Q: What does scalar-relativistic r2SCAN give for a single gas-phase pair of neutral Be and Pd atoms (lowest state found, classical two-body scattering using the repulsive portion of V(R), COM collision energy) (remark: not checked against measurements)?
A: The diffusion cross-section Q⁽¹⁾ at E = 100 eV is 2.19 Å², the diffusion cross-section Q⁽¹⁾ at E = 300 eV is 1.22 Å², the diffusion cross-section Q⁽¹⁾ at E = 1000 eV is 0.544 Å² and the diffusion cross-section Q⁽¹⁾ at E = 3000 eV is 0.230 Å².

Task: estimate the PBEsol on rescaled r2SCAN geometries result for H interstitial migration in TaB2 [P6/mmm, no. 191] (remark: not checked against measurements; the real crystal is probably full of vacancies, unlike this ideal one).
Answer: activation barrier for 3D migration neglecting zero-point vibrational energy 1.26 eV and energy barrier to diffusion in 3D with zero-point vibrational energy from r2SCAN 1.25 eV

Q: What does r2SCAN+rVV10 with PBEsol's Born charges and ε∞ give for the perovskite compound SrSnO3 (monodomain epitaxial (111) film, misfit strain +2%, P21/c symmetry, a ≤ b ≤ c in pseudocubic notation, at 0 K and constant strain) (remark: not checked against measurements)?
A: The minimum eigenvalue of the total (electronic + ionic) dielectric tensor is 15.3, the intermediate principal component of the diagonalized static dielectric tensor is 17.9 and the largest eigenvalue of the static dielectric tensor is 18.1.

Q: What does r2SCAN+rVV10 on rev-vdW-DF2 geometries give for an ordered monolayer of the carboxylic acid C12H24O3 (R-COOH → RCOO* + ½ H2, R = 11-hydroxyundecyl) on clean Ru(0001) (remark: this kind of calculation missed its lab check)?
A: The optimal packing density among 3.97, 4.54 and 5.29 (lowest energy per molecule) is 4.54 molecules/nm².

Task: estimate the r²SCAN result for v_Al in Al3V [I4/mmm, no. 139] (D0_22 structure) (remark: this method missed its lab check on diffusion in compounds; uses lower magnetic states in which it wasn't relaxed).
Answer: effective formation energy at 300 °C and exact stoichiometry 1.96 eV

Task: estimate the r2SCAN+rVV10 result for a Si atom (in SiH2; bonded to 2 H, and to Si and Ge of the surface) of reacted SiH2 (inserted into a surface Ge-Si bond) on (100)-oriented Si0.5Ge0.5 in the 2×1 dimer reconstruction with one chemisorbed H at every dimer atom (areal coverage of 0.82 per square nanometer) (remark: one random arrangement of the alloy; other products may be lower).
Answer: d_Si-H 1.49 Å, Si–Si bond distance to the substrate surface 2.34 Å, adsorbate–surface Si–Ge bond length 2.38 Å and height h above the top non-H atom of the adsorbate-free slab 1.5 Å

Q: What does HSE06 on r2SCAN geometries give for an O atom (bonded to 1 In and 3 Zn; 3.72 Å from the defect) at interstitial H (charge +1; as a hydroxyl; nearest metals Zn at 2.4 Å, Zn at 2.4 Å, Zn at 2.4 Å, In at 2.5 Å and In at 2.7 Å) in a-In-Zn-O (cation ratio In:Zn = 1:3) (remark: such values missed their lab check; a learned potential made the glass)?
A: The ¹⁷O QCC (C_Q) is 2.16 MHz.

Q: What does PBEsol at r2SCAN's lattice give for Sb on Si's site next to interstitial N in diamond cubic Si [Fd-3m] (charge +1, Cs symmetry, local vibrational mode: the highest of 2)?
A: The harmonic mode frequency ω (64-site supercell, Brillouin zone sampled at one point) is 906 cm^-1.

Task: estimate the transition-state theory on HSE06-D3(BJ)//r2SCAN+rVV10 result for the reaction Ru(tmm)(CO)3 → Ru(tmm)(CO)2* + CO (Ru(tmm)(CO)3 = tricarbonyl(trimethylenemethane)ruthenium) on wurtzite CoO(0001) with 5.7 bridging OH per nm² (a model of native cobalt oxide) (1.40 nm² periodic slab, gas held at 10 Pa) (remark: r2SCAN+rVV10 missed its lab check on sticking probabilities; a lower path may exist).
Answer: log10 of the net rate per site in s⁻¹ at 150 °C, ignoring competing reactions -15.3, log10 of the net rate per site in s⁻¹ at 250 °C, ignoring competing reactions -12.5, log10 of the net rate per site in s⁻¹ at 350 °C, ignoring competing reactions -10.6 and log10 of the net rate per site in s⁻¹ at 450 °C, ignoring competing reactions -9.2

Task: estimate the rev-vdW-DF2//r2SCAN+rVV10 result for the reaction O-H* + MoF6 → O-MoF5* + HF at a full inhibitor layer of acetic acid (bound by AcOH + OH* → C2H3O2* + H2O; 5.4 per nm²), less one molecule per cell, on amorphous Al2O3 with 7.2 OH per nm² (1.11 nm² cell) (remark: not checked against measurements; one patch of a glass that a learned potential made; the reference layer relaxed to a lower form; the slab has a lower form).
Answer: apparent barrier (transition state vs. separated reactants) 1.38 eV, barrier height measured from the adsorbed state 1.75 eV, inhibitor-induced shift in transition-state energy (inhibited minus uninhibited surface, each at its best site) 2.23 eV, E(adsorbed products) − E(separated reactants) 0.01 eV and reaction energy from the separated reactants to the separated products 0.42 eV

Task: estimate the r2SCAN+rVV10 result for a 3-layer MoSe2 slab with the stacking sequence AbA-CaC-AbA (stacking notation starts at the bottom, capitals mark anions) (remark: not checked against measurements).
Answer: valence band maximum at the Γ point with respect to the top-surface vacuum level -5.305 eV, contribution of layer 1 from the bottom to the valence band maximum 22 %, contribution of layer 2 from the bottom to the valence band maximum 57 %, contribution of layer 3 from the bottom to the valence band maximum 22 %, energy of the conduction band bottom at 0.56 of the Γ-to-K line with the top-side vacuum level set to zero -4.100 eV and wavefunction weight on layer 1 from the bottom at the conduction band edge E_c 22 %

Q: What does RPBE ΔSCF on r2SCAN+rVV10 geometries give for a surface Cu atom (bonded to 9 Cu, and to O of the adsorbate; 0.1 Å above the adsorbate-free surface's top heavy atom; one of 3 alike) beside reacted N2O (split into N2 (on Cu) and O (on Cu)) on clean Cu(111) (areal coverage of 1.14 per square nanometer) (remark: other products may be lower)?
A: The Cu 2p3/2 XPS peak position on a Fermi-referenced binding-energy scale calibrated with one measured line is 932.45 eV and the Cu 2p3/2 relative binding energy (substrate line set to zero) is -0.36 eV.

Task: estimate the rev-vdW-DF2 result for CN overlayer on CoAl(110) with both Al and Co exposed (simulation cell of 0.91 nm² in the surface plane) (remark: at best metastable in rev-vdW-DF2).
Answer: work function at a coverage of 8.8 per nm² 7.00 eV and layer-averaged Bader charge of the adsorbates at a surface density of 8.8 nm⁻² -0.98 e

Q: What does PBEsol give for a (111)-oriented SrTiO3/CaHfO3 perovskite superlattice (1 and 1 cation planes in turn, stress-free, space group Pc, pseudocubic axes a ≤ b ≤ c) (remark: not checked against measurements; omits the quantum motion that keeps real SrTiO3 non-polar)?
A: The average polar shift of Ti in the a direction is 0.003 Å, the average polar shift of Ti in the b direction is 0.008 Å and the average polar displacement of Ti along c is 0.008 Å.

Q: What does HSE06 (partly with r2SCAN force constants) + T-matrix and Boltzmann transport give for Se on C's site in 3C-SiC [F-43m] (charge +2, no free-carrier scattering, 1e20 defects/cm³) (remark: the same calculation in r2SCAN missed its lab check on dopants that give free carriers)?
A: The mean phonon-defect scattering rate τ⁻¹ at 2 THz from the mass perturbation V_M alone is 0.44 ns⁻¹, the mean phonon-defect scattering rate τ⁻¹ at 3 THz from the mass perturbation V_M alone is 3.0 ns⁻¹, the mean phonon-defect scattering rate τ⁻¹ at 4 THz from the mass perturbation V_M alone is 15 ns⁻¹, the mean phonon-defect scattering rate τ⁻¹ at 6 THz from the mass perturbation V_M alone is 240 ns⁻¹, the mean phonon-defect scattering rate τ⁻¹ at 8 THz from the mass perturbation V_M alone is 110 ns⁻¹ and the mean phonon-defect scattering rate τ⁻¹ at 12 THz from the mass perturbation V_M alone is 60 ns⁻¹.

Task: estimate the ωB97M-V/SMD//B3LYP-D4 result for the aqueous cleavage of the Si-O bond of Si(OH)3-OSiH3 (a cluster model of SiO2) by HF (3 further explicit waters, etchant at 1 mol/L, associative path) (remark: this method missed its lab check).
Answer: electronic energy of the product complex relative to the isolated reactants -50.3 kJ mol⁻¹